Computed values

CMoNNb (P3m1), ε_[11̄00] = +2%, uniaxial by LDA -> density of electronic states g(E) within roughly 0.2 eV on either side of the Fermi level 0.295 states/eV per atom